Computed values

At the DFT-PBEsol level, Ni5Co2Fe [#65] shows a theoretical band gap of 0.00 eV.

According to DFT-r2SCAN, Nb2S5 [#15] has a mean distance from Nb to its 6 nearest neighbours of 2.529 Å.

According to DFT-r2SCAN, a rock salt ScSe(110) slab (9.5 Å slab) has a work function of 3.02 eV.

According to DFT-r2SCAN, Zn_Pd (site 1 of 5) in Pd12Hf3Mg [#123] (1 out of 24) has a lattice constant a of 3.987 Å, a lattice constant c of 15.64 Å, a mean distance from the doped site to its 12 nearest neighbours of 2.768 Å and a change in volume per atom of -0.711 %.

At the DFT-PBEsol level, Ni_Ag in ZnAg4La [#216] (1 out of 16) shows a substitution energy of 0.21 eV.

At the DFT-HSE06 level, Ni2Cu2RhTa [#44] shows a longitudinal speed of sound in a polycrystal of 5.366 km/s, a transverse speed of sound in a polycrystal of 2.750 km/s and an elastic Debye temperature of 397.6 K.

At the DFT-PBEsol level, Co5W [#6] (remark: doubtful: it relaxed to a cell whose proportions differ from the given one's by over 8%) shows a volume of 11.1 Å³/atom.

According to DFT-HSE06, a Ti5Se4(101) slab [#87] (9.7 Å slab) has a work function of 3.40 eV.